Calculated properties

Within DFT (r2SCAN), FeHf2Zr [Cmc21, orthorhombic] is found to have an E_form of 0.0 eV atom⁻¹. Within DFT (r2SCAN), Al substituting for Si (site 1 of 4) in WMoSi4C6 [P3m1] (1 in 16) is found to have a cell parameter a of 3.109 Å, a unit-cell edge length c of 16.14 Å, an average distance from the impurity site to the 4 nearest atoms of 1.998 Å and a change in cell volume per atom of 0.692 %. Al10Co2NiTi [I4/mmm, tetragonal] was studied in DFT-PBEsol, where its mean atomic volume equals 15 Å^3/atom. Within DFT (r2SCAN), As2Au3CsRb2 [C2/m, monoclinic] is found to have a strong optical absorption onset E_onset at 10 μm⁻¹ of 2.081 eV, a R(589 nm) of 36.00 %, a refractive index at a wavelength of 589 nm of 3.922, an optical extinction coefficient at a wavelength of 589 nm of 0.535, a refractive index at a wavelength of 193 nm of 1.361 and an optical extinction coefficient at a wavelength of 193 nm of 1.135. Within HISS, MoTa6(10-11) surface [R-3, rhombohedral] (8.2 Å thick layer) is found to have an E_vac − E_F of 3.9 eV. A slab model of the (100) surface of BaFeMnP2 (ca. 8 Å thick, outermost manganese exchanged for cobalt) was studied in DFT (r2SCAN), where its theoretical E_gap equals 0.0 eV. Within hybrid DFT (HSE06), ordered PbS0.75Se0.25 [Pmmn, orthorhombic] is found to have an E_form of -0.6 eV atom⁻¹. Y substituting for Gd in GdAgSi [P-62m] (1 in 9) was studied in DFT-PBEsol, where its cell parameter a equals 6.983 Å, its unit-cell edge length c equals 4.182 Å, its average distance from the impurity site to the 15 nearest atoms equals 3.243 Å and its change in cell volume per atom equals -0.186 %. A neutral Na vacancy defect (site 1 of 4) in FeNa4O3 [Cc, monoclinic] (32-atom simulation cell) was studied in DD-RSH-CAM (remark: doubtful: the run may have ended in a false, metastable or unconverged electronic or spin state), where its theoretical largest energy gap near the Fermi level equals 0.812 eV, its theoretical energy separation between the highest filled and lowest empty states equals 0.812 eV and its total spin magnetic moment of the cell equals 15 μ_B. Cd5Pb3S2Se2Te4 [Fmmm] was studied in MVS, where its theoretical E_gap equals 0.0 eV. Within hybrid DFT (HSE06), Cr on the Mn site in MnTiW2 [F-43m, cubic] (substituted fraction x = 1/8) (remark: doubtful: it includes the strain energy of another functional's geometry) is found to have a substitutional energy of -0.4 eV. Within DFT-PBEsol, Al4CaO10Sr3 [P1, triclinic] is found to have an E_form of -3.1 eV atom⁻¹.